Computed values

When ordered In0.8Ga0.2As in Imm2 (-2% uniaxial strain along [100]) is calculated with PET-OMAD-S (machine-learned potential), the total energy per atom referenced to zero strain is 2.456 meV/atom and the axial stress under uniaxial loading (tensile positive) is -1.472 GPa.

When Ce2N2Te in P-3m1 is calculated with HSE06 hybrid DFT, the calculated energy gap is 0.96 eV.